cubic dirubidium selenide by HSE06 => calculated minimum direct band gap 3.072 eV